C1 Sn1 Ta2 in P6_3/mmc was studied in r2SCAN, where its bulk modulus K equals 187 GPa.

Within r2SCAN+rVV10, Bi4 Sc5 Te1 in I4/m is found to have an E_form of -0.96 eV per atom.

Mg1 Te5 Zn4 in I-4 was studied in r2SCAN+rVV10, where its ρ equals 5.27 g/cm^3, its energy above the convex hull of competing phases equals 10 meV per atom and its cohesive energy equals 2.73 eV per atom.

Dy2 Pb1 S4 in Pnma was studied in HSE06 (remark: 4f moments left out), where its net spin moment equals 0.00 μB/atom.

double perovskite barium indium tantalate was studied in Boltzmann equation in r2SCAN, where its ratio of coherence conductivity κc to total lattice thermal conductivity κL at 300 K (BTE with the r2SCAN functional) equals 5.70 %, its κL,max/κL,min at 300 K (r2SCAN, BTE) equals 1.00, its lattice thermal conductivity along the least conductive direction at 300 K (r2SCAN) equals 6.64 W/m·K, its average relative linewidth ⟨Γ/ω⟩ at 300 K from the r2SCAN phonon Boltzmann equation equals 2.08 % and its isotropic average of the lattice thermal conductivity tensor at 300 K (Boltzmann transport, r2SCAN meta-GGA) equals 6.64 W/m·K.

In1 Sc1 Tm1 in P6_3/mmc was studied in r2SCAN, where its E_form equals -0.47 eV per atom.

Within r2SCAN, SmGd3Al4O12 in Pm is found to have a Λ at κ_cum/κL = 0.5 (r2SCAN phonon BTE, 300 K) of 97.6 nm and a four-phonon scattering fraction for heat-carrying modes at 300 K from the Boltzmann transport equation with r2SCAN of 4.3 %.

Within r2SCAN+U with independent particles and r2SCAN+U's gap, where absorption reaches 1 per μm, α-MnMoO4 in C2/m (gap: own, wavelength: 589, thickness: 30) is found to have an E(α = 1 μm⁻¹) of 2.80 eV.